Simulation summary

[hybrid DFT (HSE06)] Sr2Lu2O5 (P4/mmm): V/N = 16 A^3/atom
[DFT (r2SCAN)] CaCu₃Si₂ (P6/mmm, #191): density of electronic states g(E) within roughly 0.2 eV on either side of the Fermi level = 0.344 states/eV per atom
[DFT (r2SCAN)] ordered In₀.₆Ga₀.₄As (C2, #5), +2.4% biaxial strain in the (100) plane: distance from As to its farthest first-shell neighbor = 2.672 Å, strain component in the direction normal to (100) = -2.131 %
[DFT-PBEsol] CsRbSnF₆ (P312, #149): V/N = 23 A^3/atom
[DFT (r2SCAN)] LaCu₅ (F-43m, #216): E_f = -0.1 eV/atom [expt.: LaCu5 (P6/mmm): formation enthalpy = -75.7 kJ/mol, or -0.131 eV/atom (298 K)]
[hybrid DFT (HSE06)] CsRbK₄Br₆ (C2/m, #12): calculated lowest direct bandgap = 5.442 eV
[DFT-PBEsol] Ni₃AlGa₂ (P4/mmm, #123), at 2.5 GPa: V/N = 12 A^3/atom
[rev-vdW-DF2] Hf3Ti2Se7Te3 (P3m1): E_f = -1.1 eV/atom
[HSE06+D3] Xe (P6₃/mmc, #194), -2.4% biaxial strain in the (0001) plane: V/N = 70 A^3/atom
[DFT-PBEsol] ZnN6 (C2), at 6 GPa: strong-absorption onset (α = 10 μm⁻¹) = 3.324 eV, reflectivity R(λ = 589 nm) = 17.26 %, 589 nm refractive index = 2.421, k at 589 nm = 0.000, 193 nm refractive index = 0.889, k at 193 nm = 2.011
[DFT-PBEsol] Co₂AlSi (Fm-3m, #225), spins alternating (111) planes: density of electronic states g(E) within roughly 0.4 eV on either side of the Fermi level = 0.764 states/eV per atom, maximum atom-resolved spin moment = 0.000 Bohr magnetons, E − E(FM start) = 31.18 meV per Co atom
[hybrid DFT (HSE06)] V₆PdSn (P3, #143): calculated electronic band gap = 0.0 eV